{"formula": "orthorhombic PtSi", "sg": "Pnma, No. 62", "xc": "PBE", "N(E) within ~0.4 eV of EF [states/eV per atom]": 0.252}